{"formula": "Ge1 O6 Si2", "sg": "C2", "case": "+0.5% isotropic strain within the (100) plane", "xc": "DFT (LDA)", "theoretical VBM–CBM gap [eV]": 4.15}